Calculated properties

compound, space group, case, theory, remark, result
ordered Ga0.75In0.25N, "Cm, #8", -, PBEsol, -, hole mass (harmonic mean over directions) 0.368 m_e
Mg4Zn4Te5Se3, Pm, -, PBEsol, -, hole mass (harmonic mean over directions) 0.355 m_e
Si3Ge3N8, C2, -, revTPSS, doubtful, hole mass (harmonic mean over directions) 1.392 m_e
ordered BiBr1.5I1.5, "Cm, #8", -, PBE+D3(BJ), -, hole mass (harmonic mean over directions) 0.835 m_e
SrCaSn2O6, Fm-3m, -, PBE+D3, doubtful, hole mass (harmonic mean over directions) 1.063 m_e
ordered ZnSe0.5Te0.5, "P3m1, #156", -, PBEsol, -, hole mass (harmonic mean over directions) 0.204 m_e; shear modulus (Hill average) 25.16 GPa; Young's modulus (Hill average) 65.67 GPa; elastic constant C11 91.23 GPa; elastic constant C12 41.64 GPa
Ge4STeSe2, "Pm, #6", -, LDA, -, hole mass (harmonic mean over directions) 0.357 m_e
boron nitride, "P-6m2, #187", -, rev-vdW-DF2, doubtful, hole mass (harmonic mean over directions) 0.920 m_e
Sc2Ga4YAlN8, "I-4m2, #119", -, PBEsol, -, hole mass (harmonic mean over directions) 1.387 m_e; energy of mixing from ScGa2AlN4 and ScGa2YN4 in the P-42m structure 27.91 meV/atom
PbGe3Se4, -, two-dimensional (2D) nanosheet, r2SCAN, -, hole mass (harmonic mean over directions) 0.242 m_e
Sr2BrCl2I, "P-6m2, #187", -, LDA, -, hole mass (harmonic mean over directions) 1.780 m_e; highest zone-centre vibration of the computed cell 208.7 cm⁻¹
ordered InTe0.5Se0.5, "P6_3mc, #186", "two-dimensional (2D) nanosheet, 1 layer", PBEsol+D3, -, hole mass (harmonic mean over directions) 0.219 m_e
CdInGaS4, "Ama2, #40", -, r2SCAN, -, hole mass (harmonic mean over directions) 0.694 m_e; energy of mixing from CdIn2S4 and CdGa2S4 in the Ama2 structure -22.58 meV/atom
In2AlPAs2, Cm, -, LAK, doubtful: the result may owe much to the strain of another method's geometry, hole mass (harmonic mean over directions) 0.238 m_e
Ga2Al3As3Sb2, "Cm, #8", -, PBE, -, hole mass (harmonic mean over directions) 0.302 m_e; shear modulus (Hill average) 34.38 GPa; Young's modulus (Hill average) 85.59 GPa
WMoSe3Te, "C2/m, #12", "two-dimensional (2D) nanosheet, 2 layers", vdW-DF2, -, hole mass (harmonic mean over directions) 1.138 m_e